Computed values

Compound  Space group  Method  Surface formation energy [J/m²]
hexagonal scandium copper silicide ScCuSi(21-31) surface  No. 189  r²SCAN  1.75
orthorhombic Cu2CdSnTe2Se2(010) surface  No. 42  r2SCAN+rVV10  0.49